DFT results

Task: estimate the r2SCAN+rVV10//rev-vdW-DF2 result for the elementary step *N2H4 → 2 *NH2 on Ir(211) in the presence of 1.8 preadsorbed CH2CHCH2 species per nm² (supercell area of 1.09 nm²) (remark: the same calculation in rev-vdW-DF2 missed its lab check on clean surfaces' barriers).
Answer: activation energy from the adsorbed reactant 0.35 eV, transition-state energy relative to the separately adsorbed products 2.93 eV and transition-state energy relative to that on the clean surface, both referenced to the gas phase 0.61 eV

Task: estimate the r2SCAN+rVV10//rev-vdW-DF2 result for the reaction Cu(hfac)(vtms)* → Cu(vtms)* + hfac* on Al/Cu-terminated θ-CuAl2(101) (hfac: hexafluoroacetylacetonate, vtms: vinyltrimethylsilane, SiC5H12) (remark: the same calculation in rev-vdW-DF2 missed its lab check).
Answer: activation energy from the adsorbed reactant 0.13 eV and transition-state energy referenced to the vapour-phase reactant -2.34 eV

Task: estimate the RPBE//rev-vdW-DF2 result for the reaction NiCp(NO)* → Ni(NO)* + (Cp)* on Ni/Si-terminated NiSi(111) precovered with 5.2 CH3 per nm² (1.16 nm² cell) (remark: the layer rearranges into a higher form than its reference, and a lower one may exist; an adsorbed state may be short-lived; a lower path may have been missed; the reactant is unbound in this method, so this means little).
Answer: activation energy from the adsorbed reactant 1.52 eV

Task: estimate the optB88-vdW//rev-vdW-DF2 result for the decomposition of adsorbed SiI2CH3 to adsorbed SiICH3 and adsorbed I on silicon-terminated HfSi(210) (indexed with b < c < a) (remark: the same calculation in rev-vdW-DF2 missed its lab check).
Answer: activation energy from the adsorbed reactant 0.04 eV

Task: estimate the r2SCAN+rVV10//rev-vdW-DF2 result for bond scission in CH3OH* to give CH3* and OH* on Ru(0001) with a pre-existing C2H5 adlayer of density 5.9 nm⁻² (supercell area of 1.02 nm²) (remark: the same calculation in rev-vdW-DF2 missed its lab check on clean surfaces' barriers; the program warned about an electronic state; a lower path, on which other bonds change too, may exist).
Answer: activation energy from the adsorbed reactant 2.22 eV, transition-state energy relative to the separately adsorbed products 2.45 eV and transition-state energy referenced to the vapour-phase reactant 1.83 eV

Task: estimate the rev-vdW-DF2 result for the reaction SiI2OCH(CH3)2* → CH3CH(CH3)O* + SiI2* on Si/Ti-terminated C54-TiSi2(131) (axes a < b < c) (remark: this method missed its lab check; further bonds break past the saddle).
Answer: activation energy from the adsorbed reactant 0.49 eV

Task: estimate the optB88-vdW//rev-vdW-DF2 result for the reaction Co(CO)4* → Co(CO)3* + CO* on Co/Si-terminated CoSi(100) precovered with 3.4 CO per nm² (1.17 nm² cell) (remark: the same calculation in rev-vdW-DF2 missed its lab check on clean surfaces' barriers; it may split as it lands; only an estimate, as no saddle converged; the top lies below the separated reactants or products).
Answer: activation energy from the adsorbed reactant -0.07 eV

Q: What does optB88-vdW//rev-vdW-DF2 give for N transfer from adsorbed N2O to the surface, leaving adsorbed NO, on Rh(111) already bearing 1.9 MeCp ligands per square nanometer (supercell area of 1.57 nm²) (remark: the same calculation in rev-vdW-DF2 missed its lab check on clean surfaces' barriers)?
A: The activation energy from the adsorbed reactant is 0.42 eV, the transition-state energy relative to the separately adsorbed products is 2.07 eV and the transition-state energy referenced to the vapour-phase reactant is -0.50 eV.

Task: estimate the RPBE//rev-vdW-DF2 result for AlH(CH3)* → Al(CH3)* + H* on Al/Cu-terminated η2-CuAl(001) (axes b < c < a).
Answer: activation energy from the adsorbed reactant 0.81 eV

Task: estimate the optB88-vdW//rev-vdW-DF2 result for Cl loss from SiCl4* to give SiCl3* and Cl* on the Si-terminated (112) facet of tetragonal-phase WSi2 already carrying 6.4 Br adatoms per nm² (supercell area of 1.24 nm²) (remark: the same calculation in rev-vdW-DF2 missed its lab check on clean surfaces' barriers; the surface itself rearranges; the layer rearranges into a lower form than its reference; the layer has a lower arrangement that the search missed; counts from the reactant's rearranged layer; the top may be too high, as its layer is in a higher form than the reactant's).
Answer: activation energy from the adsorbed reactant 1.82 eV

Q: What does RPBE//rev-vdW-DF2 give for the reaction Ni(tmeda)(C2H5)Cl* → Ni(tmeda)(C2H4)Cl* + H* on Al-terminated NiAl(100) (tmeda: tetramethylethylenediamine) (remark: a bond is so stretched that an adsorbate may be little more than its pieces; a pose with a barely broken bond is lower; the path may rise further; only an estimate, as no saddle converged; the top lies below the separated reactants or products)?
A: The activation energy from the adsorbed reactant is -0.10 eV.

Task: estimate the rev-vdW-DF2 result for the IrF6* → IrF5* + F* elementary reaction on Si-terminated IrSi ((011) facet, axes b < a < c) with an Si precoverage of 7.6 per nm² (supercell area of 1.57 nm²) (remark: this method missed its lab check on clean surfaces' barriers; the surface itself rearranges; an adsorbed state may be short-lived; it may split as it lands; further bonds break past the saddle).
Answer: activation energy from the adsorbed reactant 0.09 eV

Q: What does rev-vdW-DF2 give for the elementary step *SiH2Br2 → *SiHBr2 + *H over Sc/Si-terminated ScSi(010) (lattice parameters ordered c < a < b) (remark: this method missed its lab check; an adsorbate has partly split; it probably has a faster way to split; further bonds break past the saddle; the top lies below the separated reactants or products)?
A: The activation energy from the adsorbed reactant is 0.58 eV.

Task: estimate the optB88-vdW//rev-vdW-DF2 result for AlHI2* → AlHI* + I* on the Al-terminated Ni2Al3(10-11) surface (remark: the same calculation in rev-vdW-DF2 missed its lab check).
Answer: activation energy from the adsorbed reactant 0.32 eV and transition-state energy referenced to the vapour-phase reactant -2.46 eV

Task: estimate the rev-vdW-DF2 result for the Al–EtCp bond-breaking step Al(N(CH3)2)2(EtCp)* → Al(N(CH3)2)2* + EtCp* on Al/Co-terminated CoAl(110) (remark: this method missed its lab check; an adsorbate's ring lies on the surface, and has nearly left its metal).
Answer: activation energy from the adsorbed reactant 0.45 eV

Q: What does RPBE//rev-vdW-DF2 give for the reaction Co(Me-amd)2* → Co(Me-amd)* + Me-amd* on Si-terminated CoSi2(111) precovered with 16.1 Si per nm² (1.49 nm² cell, Me-amd: N,N'-dimethylacetamidinate) (remark: the saddle has no imaginary mode on a rigid slab)?
A: The activation energy from the adsorbed reactant is 0.56 eV and the transition-state energy referenced to the vapour-phase reactant is -1.01 eV.

Task: estimate the r2SCAN+rVV10//rev-vdW-DF2 result for the reaction PtCl2(CO)2* → PtCl2(CO)* + CO* on Si-terminated PtSi(011) (axes b < a < c) precovered with 3.8 N(CH3)2 per nm² (supercell area of 1.58 nm²) (remark: the same calculation in rev-vdW-DF2 missed its lab check on clean surfaces' barriers; an adsorbed state may be short-lived; it may split as it lands; DFT didn't follow the whole path).
Answer: activation energy from the adsorbed reactant 0.47 eV

Q: What does rev-vdW-DF2 give for CH3CH2I(ads) → C2H5(ads) + I(ads) on Mo(110) at a CO precoverage of 10.7 nm⁻² (supercell area of 1.12 nm²) (remark: this method missed its lab check on clean surfaces' barriers)?
A: The activation energy from the adsorbed reactant is 1.00 eV, the transition-state energy relative to the separately adsorbed products is 1.95 eV, the transition-state energy referenced to the vapour-phase reactant is 0.56 eV and the transition-state energy relative to that on the clean surface, both referenced to the gas phase is 1.72 eV.

Task: estimate the optB88-vdW//rev-vdW-DF2 result for the reaction Zr(CH3O)(MeCp)2(CH3)* → Zr(CH3O)(MeCp)2(CH2)* + H* on Si-terminated ZrSi2(021) (axes c < a < b) (remark: the same calculation in rev-vdW-DF2 missed its lab check).
Answer: activation energy from the adsorbed reactant 0.77 eV and transition-state energy referenced to the vapour-phase reactant -0.73 eV

Task: estimate the rev-vdW-DF2 result for dissociation of adsorbed CHOH into adsorbed CH and OH on the Al-terminated (110) surface of D0₂₃ ZrAl3 (remark: this method missed its lab check).
Answer: activation energy from the adsorbed reactant 0.17 eV

Task: estimate the r2SCAN+rVV10//rev-vdW-DF2 result for the reaction SiClF3* → SiClF2* + F* on Si/Ti-terminated Ti5Si3(0001) (remark: the same calculation in rev-vdW-DF2 missed its lab check; run without spin, with rev-vdW-DF2's change with spin added; the program warned about an electronic state; the barrier may be too low, as DFT didn't follow the whole path).
Answer: activation energy from the adsorbed reactant 0.19 eV and transition-state energy referenced to the vapour-phase reactant -1.80 eV

Q: What does optB88-vdW//rev-vdW-DF2 give for the reaction Al(N(CH3)2)3* → Al(N(CH3)2)2* + N(CH3)2* on Al-terminated RuAl(100) precovered with 3.1 N(CH3)2 per nm² (1.61 nm² cell) (remark: the same calculation in rev-vdW-DF2 missed its lab check on clean surfaces' barriers; the layer rearranges into a higher form than its reference, and a lower one may exist; the search may have missed a lower arrangement of the layer)?
A: The activation energy from the adsorbed reactant is 0.83 eV and the transition-state energy relative to that on the clean surface, both referenced to the gas phase is 0.62 eV.

Task: estimate the r2SCAN+rVV10//rev-vdW-DF2 result for the reaction Ni(tmeda)Cl2* → Ni(CH3N(CH3)CH2CHN(CH3)CH3)Cl2* + H* on Ni(111) (tmeda: tetramethylethylenediamine) (remark: the same calculation in rev-vdW-DF2 missed its lab check; may be bound too weakly, as this method favours another spin; the barrier may be far too high, as the path may not begin at the reactant's lowest pose; it probably has a faster way to split; only an estimate, as no saddle converged).
Answer: activation energy from the adsorbed reactant 1.49 eV and transition-state energy referenced to the vapour-phase reactant -0.89 eV

Task: estimate the r2SCAN+rVV10//rev-vdW-DF2 result for SiFI2* → SiI2* + F* on the Si-terminated Mo5Si3(110) surface (remark: the same calculation in rev-vdW-DF2 missed its lab check).
Answer: activation energy from the adsorbed reactant 0.65 eV